OH-terminated amorphous Al<sub>2</sub>O<sub>3</sub> (7.2 OH nm⁻²), MoO2Cl2 adsorbed on a full inhibitor layer of 2,2,6,6-tetramethyl-3,5-heptanedione (enol) (bound by Hthd + OH* → C11H19O2* + H2O; 1.8 per nm²), less one molecule per cell,, lateral cell area: 1.11 nm² / transition-state theory on r²SCAN+rVV10 (remark: not checked against measurements; one patch of a glass that a learned potential made; the slab has a lower form; with estimated vibrations) / Arrhenius desorption activation energy of the intact molecule at 400 °C: 1.65 eV / log10 of the frequency factor for molecular desorption in s⁻¹ at 400 °C: 17.7 / log10(k<sub>des</sub>/s⁻¹) for molecular desorption at 250 °C: 1.8 / log10(k<sub>des</sub>/s⁻¹) for molecular desorption at 400 °C: 5.3 / log10(k<sub>des</sub>/s⁻¹) for molecular desorption at 550 °C: 7.6
uncovered (0001) face of cobalt, Cl atom (bonded to 3 Co of the surface) of reacted MoCl5 (split into Cl4Mo (on Co) and Cl (on Co)), coverage 1.19 × 10¹⁴ cm⁻² / r²SCAN ΔSCF on r²SCAN+rVV10 geometries (remark: its lab check passed, but had no case like this; other products may be lower) / Cl 2p3/2 core-level binding energy (CLBE, Fermi-level reference, aligned to one measured peak): 198.49 eV